When an O atom (bonded to 1 In, 1 Ga and 2 Zn; 3.07 Å from the defect) at an O vacancy (charge +2; the missing O was bonded to 1 In, 1 Ga and 2 Zn; nearest metals Zn at 2.1 Å, Zn at 2.3 Å, In at 2.5 Å, Zn at 3.0 Å and Ga at 3.1 Å) in a-InGaZnO₄ obtained at a quenching rate of 3 K ps⁻¹ is calculated with r²SCAN (remark: such values missed their lab check; a learned potential made the glass; includes a lasting rearrangement of the glass), the ¹⁷O NMR quadrupolar coupling parameter C_Q is -1.54 MHz and the asymmetry parameter of the nuclear quadrupole interaction is 0.40.